First-principles data

* reaction Ru(EtCp)* → Ru(cyclo[C(CHCH3)CHCHCHCH])* + H* on Al-terminated RuAl(100): rev-vdW-DF2 (remark: this method missed its lab check) activation barrier from the adsorbed reactant 1.23 eV
* the reaction CH3CH2C(O)CHCHCHCHCH* → CH3CH2C(O)CHCHCCHCH* + H* on Mo(110): r²SCAN+rVV10//rev-vdW-DF2 (remark: the same calculation in rev-vdW-DF2 missed its lab check) activation barrier from the adsorbed reactant 0.43 eV
* reaction Ru(acac)2(CO)2* → Ru(acac)2(CO)* + CO* on Ru/Si-terminated CsCl-type RuSi(110), acac: acetylacetonate: rev-vdW-DF2 (remark: this method missed its lab check) activation barrier from the adsorbed reactant 0.32 eV, energy of the transition state relative to the gas-phase reactant -0.67 eV
* breakdown of C2H5 already adsorbed on tungsten (110) into CH3* and CH2*: RPBE//rev-vdW-DF2 activation barrier from the adsorbed reactant 1.17 eV
* decomposition of adsorbed C2H6 to adsorbed C2H5 and adsorbed H on the nitrogen-terminated (10-11) face of ε-TaN: RPBE//rev-vdW-DF2 activation barrier from the adsorbed reactant 0.42 eV, energy of the transition state relative to the gas-phase reactant 0.40 eV
* Ru(acac)3(ad) → Ru(CH3C(O)CHC(CH2)O)(acac)2(ad) + H(ad) at the ruthenium (10-11) surface, acac: acetylacetonate: optB88-vdW//rev-vdW-DF2 (remark: the same calculation in rev-vdW-DF2 missed its lab check; close to its periodic image, so may depend on the cell's size; the barrier may be far too high, as the path may not begin at the reactant's lowest pose) activation barrier from the adsorbed reactant 0.45 eV
* CH3C(O)CHC(CH2)O(ads) → CH2C(O)CHC(CH2)O(ads) + H(ads) on NiSi(010) (Ni/Si termination, b < a < c): r²SCAN+rVV10//rev-vdW-DF2 (remark: the same calculation in rev-vdW-DF2 missed its lab check) activation barrier from the adsorbed reactant 0.92 eV
* CH3CHCH* → CH3CCH* + H* on Al/Rh-terminated RhAl(110): optB88-vdW//rev-vdW-DF2 (remark: the same calculation in rev-vdW-DF2 missed its lab check) activation barrier from the adsorbed reactant 0.70 eV